DFT results

Crystal; Symmetry; System; Theory; Remark; Result
tetragonal ordered Sn0.25Ge0.5Si0.25Se2; P-4; neutral Sn on the Si site, simulation box of 48 atoms; DD-r2SCANH; -; "calculated widest band gap in the vicinity of the Fermi level 3.032 eV; calculated energy gap between occupied and unoccupied states 3.032 eV"
monoclinic Zr5AlSn2 intermetallic; C2/c; neutral Sn on the Zr site (15-fold site), simulation box of 32 atoms; r2SCAN; -; "mean outward relaxation of the nearest neighbours around the defect 0.031 Å; maximum displacement of a host atom from its unrelaxed position 0.217 Å"
monoclinic ordered CuInS1.5Te0.5; C2; -; r2SCAN; -; "lattice parameter along the a axis 12.78 Å; lattice parameter b 5.714 Å; unit-cell parameter c 5.682 Å"
Y4RuNi3; P4/mmm; (110) surface, 7.1 Å film; HSE06; doubtful: it includes the strain energy of another functional's geometry; surface energy γ 1.38 J/m^2